Calculations on La2SnO5 [Pnma] with HSE06 yield a calculated bandgap energy of 4.62 eV.

With HSEsol, we obtain for trigonal In2Mg2Se4S [P-3m1] an atomic volume of 24.7 Å³ per atom.

Calculations on monoclinic Zn3SeS2 [Cc] (start: r²SCAN) with G0W0@r2SCAN yield a lowest direct r2SCAN+G0W0 bandgap of 3.31 eV and a lowest direct bandgap relative to the fundamental bandgap (one-shot GW from r2SCAN) of 0.00 eV.

Calculations on Zn4BeS5 [I-4m2] with HSE06 yield an E_form of -0.99 eV per atom.

Calculations on a (107)-oriented tetragonal W4Ta5 surface [I4/mmm] with r²SCAN yield a surface energy of 3.16 J/m^2.

With r²SCAN, we obtain for a (210)-oriented cubic Ba4SiP4 surface [P-43n] (remark: may be polar) a surface energy of 0.65 J/m^2.

With PBEsol, we obtain for orthorhombic RhNb5Ta6 [Immm] (wavelength: 633, thickness: 10) a lowest principal plasma energy of 5.52 eV, an intermediate-to-maximum principal plasma frequency ratio of 0.79, a reflectance at 633 nm of 64 %, a LSPR quality factor −ε′/ε″ (λ = 633 nm) of 0.38, a CIE 1976 lightness (L*) of 82 and a colour coordinate a* of 2.

Calculations on Zr3SnO [Cmcm] with the Boltzmann equation for a metal (r2SCAN, scaled by Ziman's formula, with PBEsol's spin-orbit correction) yield an electrical resistivity due to phonon scattering at 77 K in the Ziman approximation, using r2SCAN with any correction for spin-orbit interaction of 11.33 μΩ cm.

With G0W0@r2SCAN (with r2SCAN's spin-orbit coupling added), we obtain for cubic ordered In0.25Al0.75As [P-43m] a calculated direct bandgap Eg,dir (G0W0 with SOC) of 2.35 eV and a calculated G₀W₀+SOC gap difference Eg(direct) − Eg(fundamental) of 0.00 eV.

Calculations on tetragonal Ga3PtLa [I4mm] with r²SCAN yield an E_form of -0.92 eV per atom.

With Meep, on r2SCAN, we obtain for orthorhombic Mo2W [Fmmm] a contrast for dense lines and spaces on the mask of 90.3 % and a mask-induced best-focus difference between two pitches of 12.7 nm.

Calculations on chalcopyrite silver gallium ditelluride (gap: HSE06, wavelength: 589, thickness: 500) with r2SCAN with spin-orbit coupling, by independent particles and with the shift to HSE06's gap yield a spread of the absorption onset energy E_onset between polarisations (with SOC) of 0.08 eV, an optical absorption coefficient at 589 nm including spin-orbit coupling of 10.16 per μm, a solar cell efficiency limit η_max at 500 nm absorber thickness including spin-orbit interaction of 28.6 % and an IPA optical dielectric constant including spin-orbit interaction of 9.32.

Calculations on tetragonal Cu2MgSnSe4 (copper magnesium tin selenide) [I-4] with r²SCAN yield a shear modulus μ of 23 GPa and a Young's modulus E of 60 GPa.

With r²SCAN, we obtain for a (10-10)-oriented beta-niobium hemicarbide surface a work function φ of 3.28 eV.

With r²SCAN, we obtain for the (11-1) surface of Na6Ge2S7 [C2/c] a surface energy of 0.34 J/m^2.

Calculations on a (100)-oriented orthorhombic MnZrSi2 surface [Immm] with PBEsol yield a work function φ of 4.14 eV.

Calculations on monoclinic Pb2Rh3S2 [C2/m] with r2SCAN+rVV10 yield an atomic volume of 19.5 Å³ per atom.

Calculations on orthorhombic BaCu2SnSe4 (barium copper tin selenide) [Ama2] with HSE06 with spin-orbit coupling where it matters, averaged at 300 K yield a HSE06 mean hole effective mass mh* of 1.06 m_e.

With ensemble Monte Carlo (on r2SCAN's valleys corrected by HSE06), we obtain for chalcopyrite copper gallium ditelluride [I-42d] a drift velocity of electrons in an electric field of 20 kV/cm of 0.523 10⁷ cm/s.

Calculations on brownmillerite barium indium oxide with HSE06 yield an optical dielectric constant of 3.85, a lowest optical phonon frequency ω_opt(Γ) of 78 cm⁻¹ and a maximum zone-center phonon frequency with LO-TO splitting of 648 cm⁻¹.

With r²SCAN, we obtain for monoclinic Zn3TeS2 [Cc] a largest eigenvalue of κ_lat (r2SCAN, phonon BTE, T = 300 K) of 14.77 W/(m K) and a r2SCAN isotope effect P = (κ_pure − κ_nat)/κ_nat on the lattice thermal conductivity at 300 K of 6.2 %.

With r2SCAN+rVV10, we obtain for CaIr2P2 [P3221] a calculated bandgap energy of 0.50 eV.

With r2SCAN+U, we obtain for NiB4O7 [Cmcm] a largest local moment of 1.71 μB, a magnetization of 0.00 T and an energy of the lowest non-ferromagnetic order relative to the ferromagnetic state of -2 meV per magnetic atom.

With Boltzmann equation in r2SCAN, with N's mass set to 56, we obtain for orthorhombic ordered ZnSn0.5Si0.5N2 [Pmn21] (temperature: 300, mass of: N, mass: 56.0) a κl,avg (300 K, BTE, r2SCAN, mass of one element modified) of 26.34 W/(m K), a largest eigenvalue of κ_lat (r2SCAN, phonon BTE, T = 300 K, one element's mass altered) of 29.23 W/(m K), a lattice thermal conductivity along the least conductive direction at 300 K (BTE, r2SCAN, one element's atomic mass modified) of 22.05 W/(m K), a κL,max/κL,min at 300 K (r²SCAN, BTE, mass of one element modified) of 1.33, a r2SCAN BTE isotope-pure κph at T = 300 K, averaged over directions, with one element assigned a different mass of 27.21 W/(m K) and a mean fractional linewidth ⟨Γ/ω⟩ at T = 300 K from the phonon BTE (r2SCAN, one element assigned a different mass) of 0.45 %.